Crystal & Symmetry & Method & Remark & ΔH_f [eV atom⁻¹] & measured \\
\hline
La3GaO & Pm-3m, No. 221 & DFT (PBEsol) & - & -1.44 & - \\
Ag2PbO2 & C2/c & DFT (PBEsol) & - & -0.53 & - \\
Mg4CuTl & I422 & DFT (LDA) & doubtful: it includes the strain energy of another functional's geometry & -0.02 & - \\
Al7NP3As3 & R3m & DFT (PBEsol) & - & -0.47 & - \\
6H-zinc(II) sulfide & - & DFT (r2SCAN) & - & -1.00 & ZnS (phase not stated): formation enthalpy = -48.5 kcal/mol (298 K) \\
TaMn3Ge2C2 & P3m1, No. 156 & DFT (PBEsol) & - & -0.23 & - \\
NbSi5C6 & P3m1, No. 156 & DFT (PBEsol) & - & -0.12 & - \\
dicesium zinc tetrachloride & I4/mmm, No. 139 & r2SCAN+D3(BJ)-ATM & - & -1.97 & Cs2ZnCl4 (Pnma): formation enthalpy = -1340.5 kJ/mol (298.2 K, solution calorimetry) \\